Computed values

## Sc3Ni7B2 (space group #65), (010) face, NSP calculation
r2SCAN results
surface energy: 1.9 J/m²

## La4Zn2TaVO12 (space group #2)
r2SCAN+U results
remark: the magnetic order is undecided
largest atomic moment: 1.50 μB
magnetisation: 0.09 T
lead of parallel spins over the best other order: 0.0 meV per magnetic atom